compound  symmetry  system  experiment  functional  remark  result
ordered Al0.75In0.25N(010) surface  Cm, no. 8  4.8 Å thick film  -  DFT-r2SCAN  -  valence band maximum below the vacuum level 5.36 eV
MoSTe  P3m1, no. 156  -  -  PBE+D3(BJ)  -  density of states N(E) averaged over approximately EF ± 0.4 eV 0.114 states/eV per atom
ordered Ge0.5Si0.5O2(110) surface  C222_1, no. 20  10.0 Å thick film  -  DFT-PBEsol  -  electron affinity 4.48 eV
Zn3SSe2  P3m1  -  -  DFT-PBE  -  calculated lowest direct bandgap 1.259 eV
wurtzite InSb  P63mc  (11-20) surface, 9.4 Å film  InSb (F-43m): electron affinity = 4.59 eV (300 K)  DFT-PBE  -  electron affinity 3.84 eV
RbYCdAs2(010) surface  Cmc2_1, no. 36  7.5 Å thick film  -  PBE+rVV10L  -  electron affinity 3.08 eV
ordered Hf0.125Zr0.125Ti0.75Si  Cmmm, no. 65  -  -  DFT-PBEsol  -  atomic volume 14.9 Å³ per atom
ordered W0.25Mo0.75S2  Imm2, no. 44  Fe dopant on a Mo site (FeMo) (site 2 of 2), 1 out of 6  -  PBE+D3(BJ)  -  ΔE_sub 2.84 eV
ordered In0.5Al0.5Sb0.5As0.5  P3m1, no. 156  -  -  DFT-PBE  doubtful  elastic stiffness coefficient c13 23.53 GPa; elastic stiffness coefficient c33 102.0 GPa
VMoN2(10-10) surface  P6_3/mmc, no. 194  12.1 Å thick film  -  DFT-PBE  -  surface energy σ 2.48 J m-2
VSi2  -  (001)-cut slab, ca. 10 Å thick, outermost vanadium exchanged for tantalum  -  RPBE  -  calculated bandgap energy 0.00 eV
ordered In0.4Ga0.6P(010) surface  Cm, no. 8  4.0 Å thick film  -  DFT-r2SCAN  -  electron affinity 3.59 eV